{"formula": "low-density a-InGaZnO4 model with ρ = 5.24 g·cm⁻³", "case": "In atom (bonded to 5 O; 3.94 Å from the defect) at an O vacancy with one H 2.4 Å away (charge -1; as H on metal; the missing O was bonded to 1 Ga and 2 Zn; the metals nearest to the vacant site are Zn at 1.5 Å, Ga at 1.6 Å, Zn at 1.6 Å, Zn at 3.5 Å and Ga at 3.6 Å)", "xc": "DFT (r2SCAN)", "remark": "such values missed their lab check, which had only other elements; a learned potential made the glass; metals trap two of the electrons, and in HSE06 such forms are almost never as stable as charge +1", "¹¹⁵In C_Q [MHz]": -208, "EFG asymmetry parameter η": 0.77}